Computed values

bare Ge(100), with buckled dimers (p(2×2)), reaction Ti(NMe2)4 → Ti(NMe2)3* + NMe2* (dissociative adsorption), 1.28 nm² slab cell; HSE06-D3(BJ)//r2SCAN+rVV10 (remark: r2SCAN+rVV10 missed its lab check on barriers; a higher saddle may lie on the way; a more strongly bound state lies off this path; the saddle covers only a later part of the step); energy barrier measured from the adsorbed state: 0.30 eV; overall energy barrier (largest rise from any state to a later one): 0.30 eV
silanol-terminated SiO$_{2}$(101) in the α-cristobalite structure, α$_{OH}$ = 4.9 OH/nm² (single silanols only), reaction O-H* + O-SiCl3* → (O)2SiCl2* + HCl (later ligand exchange; following O-H* + SiCl4 → O-SiCl3* + HCl; the grafted Si is bonded to one O of the surface), 1.63 nm² slab cell; RPBE//r2SCAN+rVV10 (remark: r2SCAN+rVV10 missed its lab check on barriers); ΔE‡: 1.65 eV; energy barrier of the reverse surface reaction, from adsorbed products: 1.50 eV